Calculated properties

Within r2SCAN+rVV10, In2O3-SnO2 glass (molar ratio 44.9:55.1) (remark: a learned potential made the glass; this method failed its lab check; its conductivities tend to be low) is found to have an Allen-Feldman thermal conductivity at 600 K of 0.921 W/m-K.

Within r2SCAN+rVV10, C54Si46 glass (density 2.310 g/cm³) (remark: a learned potential made the glass; this method failed its lab check; its conductivities tend to be low) is found to have an Allen-Feldman thermal conductivity at 100 K of 0.438 W/m-K, an Allen-Feldman thermal conductivity at 150 K of 0.684 W/m-K, an Allen-Feldman thermal conductivity at 200 K of 0.855 W/m-K, an Allen-Feldman thermal conductivity at 250 K of 0.970 W/m-K, an Allen-Feldman thermal conductivity at 400 K of 1.14 W/m-K and an Allen-Feldman thermal conductivity at 500 K of 1.19 W/m-K.

amorphous Nb62Ti20Si7Te11 oxide was studied in r2SCAN+rVV10 (remark: a learned potential made the glass; this method failed its lab check; its conductivities tend to be low), where its Allen-Feldman thermal conductivity at 100 K equals 0.398 W/m-K, its Allen-Feldman thermal conductivity at 150 K equals 0.547 W/m-K, its Allen-Feldman thermal conductivity at 200 K equals 0.653 W/m-K, its Allen-Feldman thermal conductivity at 250 K equals 0.729 W/m-K, its Allen-Feldman thermal conductivity at 400 K equals 0.858 W/m-K and its Allen-Feldman thermal conductivity at 500 K equals 0.901 W/m-K.

B56H44 glass (density 1.771 g/cm³) was studied in r2SCAN+rVV10 (remark: a learned potential made the glass; the glass is under strong stress; this method failed its lab check; its conductivities tend to be low), where its Allen-Feldman thermal conductivity at 100 K equals 0.299 W/m-K, its Allen-Feldman thermal conductivity at 150 K equals 0.418 W/m-K, its Allen-Feldman thermal conductivity at 200 K equals 0.532 W/m-K, its Allen-Feldman thermal conductivity at 250 K equals 0.644 W/m-K, its Allen-Feldman thermal conductivity at 400 K equals 0.906 W/m-K and its Allen-Feldman thermal conductivity at 500 K equals 1.01 W/m-K.